DFT results

* Nd2Te3 (101) surface in Pnma, #62, top layer Te, then Te and Te: r2SCAN+rVV10 surface relaxation Δz of the outer Te atoms (relative to the slab center, outward positive) -0.03 angstrom
* Mg5Pd6Zr (100) surface in Immm, #71, top layer Mg5Pd6Zr, then Mg5Pd6Zr: r²SCAN surface relaxation Δz of the outer Pd atoms (relative to the slab center, outward positive) -0.19 angstrom, surface relaxation Δz of the outer Zr atoms (relative to the slab center, outward positive) -0.07 angstrom
* MnP-type TeZr (100) surface in Pnma, #62, top layer Te, then Zr: r²SCAN surface relaxation Δz of the outer Te atoms (relative to the slab center, outward positive) -0.12 angstrom
* GaPdYb (100) surface in Pnma, #62, top layer Yb, then Ga: r²SCAN surface relaxation Δz of the outer Yb atoms (relative to the slab center, outward positive) -0.12 angstrom
* Ca4GaNbO8 (10-1) surface in P21/c, #14, top layer NbO2, then Ca: r²SCAN surface relaxation Δz of the outer Nb atoms (relative to the slab center, outward positive) -0.05 angstrom, surface relaxation Δz of the outer O atoms (relative to the slab center, outward positive) 0.56 angstrom
* Ba2O5Sc2 (100) surface in Pbam, #55, top layer O, then BaSc and O: r²SCAN surface relaxation Δz of the outer O atoms (relative to the slab center, outward positive) 0.04 angstrom
* B2CMn2Y2 (20-1) surface in C2/m, #12, top layer B, then Mn: r²SCAN surface relaxation Δz of the outer B atoms (relative to the slab center, outward positive) -0.28 angstrom
* Sc5SiTe5 (010) surface in C2/m, #12, top layer Sc5SiTe5, then Sc5SiTe5: r2SCAN+rVV10 surface relaxation Δz of the outer Si atoms (relative to the slab center, outward positive) -0.13 angstrom
* Bi3Sr2 (110) surface in Pnna, #52, top layer Bi, then Bi and Bi: r2SCAN+rVV10 surface relaxation Δz of the outer Bi atoms (relative to the slab center, outward positive) 0.07 angstrom
* Sr3AlSb3 in Cmce, (100) surface, ending in 2 Sr over 2 Sb: r2SCAN+rVV10 surface relaxation Δz of the outer Sr atoms (relative to the slab center, outward positive) -0.14 angstrom
* RbGd2CuSe4 in Cmcm, (100) surface, ending in RbGd2CuSe4 over RbGd2CuSe4: r2SCAN+rVV10 surface relaxation Δz of the outer Rb atoms (relative to the slab center, outward positive) 0.24 angstrom, surface relaxation Δz of the outer Gd atoms (relative to the slab center, outward positive) -0.31 angstrom, surface relaxation Δz of the outer Cu atoms (relative to the slab center, outward positive) -0.44 angstrom
* KVP2S7 in C2, (001) surface, ending in half a plane of K over S: r²SCAN surface relaxation Δz of the outer K atoms (relative to the slab center, outward positive) -0.72 angstrom
* As2Bi4Se3 (0001) surface in P-3m1, #164, top layer Se, then Bi: r2SCAN+rVV10 surface relaxation Δz of the outer Se atoms (relative to the slab center, outward positive) 0.00 angstrom
* AgMgNiF6 in C2/c, (010) surface, ending in Mg over 2 F and NiF2: r2SCAN+U surface relaxation Δz of the outer Mg atoms (relative to the slab center, outward positive) -0.26 angstrom
* Ca5Sn2As6 in Pbam, (110) surface, ending in Ca over As, Ca and SnAs2: r2SCAN+rVV10 surface relaxation Δz of the outer Ca atoms (relative to the slab center, outward positive) -0.37 angstrom
* Zn2InPN4 in Pmn21, (120) surface, ending in Zn over N, In (out of InN), N (out of InN) and ZnPN2: r²SCAN surface relaxation Δz of the outer Zn atoms (relative to the slab center, outward positive) -0.25 angstrom
* SbOCl in P21/c, (001) surface, ending in SbO over Cl: r²SCAN surface relaxation Δz of the outer Sb atoms (relative to the slab center, outward positive) 0.07 angstrom, surface relaxation Δz of the outer O atoms (relative to the slab center, outward positive) 0.12 angstrom
* MoPtTa6 (001) surface in I4/mmm, #139, top layer half a plane of MoPt, then 2 Ta: r²SCAN surface relaxation Δz of the outer Mo atoms (relative to the slab center, outward positive) -0.26 angstrom, surface relaxation Δz of the outer Pt atoms (relative to the slab center, outward positive) -0.27 angstrom
* Cu2Se2SiTe2Zn (001) surface in C2, #5, top layer half a plane of Zn, then Te: r²SCAN surface relaxation Δz of the outer Zn atoms (relative to the slab center, outward positive) -1.75 angstrom
* GeIrSc (101) surface in Pnma, #62, top layer ScGe, then Sc: r²SCAN surface relaxation Δz of the outer Sc atoms (relative to the slab center, outward positive) -0.21 angstrom, surface relaxation Δz of the outer Ge atoms (relative to the slab center, outward positive) 0.03 angstrom
* BaTe2F10 in C2/c, (40-1) surface, ending in F (out of 3 F) over TeF (out of TeF2), F (out of TeF2), 2 F (out of 3 F) and Ba: r2SCAN+rVV10 surface relaxation Δz of the outer F atoms (relative to the slab center, outward positive) -0.07 angstrom
* BiSe2 (31-2) surface in C2/m, #12, top layer Se, then Se, Se and Bi: r2SCAN+rVV10 surface relaxation Δz of the outer Se atoms (relative to the slab center, outward positive) 0.06 angstrom
* C5Ca4Ni3 (001) surface in C2/m, #12, top layer Ca, then C: r²SCAN surface relaxation Δz of the outer Ca atoms (relative to the slab center, outward positive) -0.22 angstrom
* F8NiSb2 (11-1) surface in C2/c, #15, top layer half a plane of F, then Sb: r2SCAN+U surface relaxation Δz of the outer F atoms (relative to the slab center, outward positive) 0.60 angstrom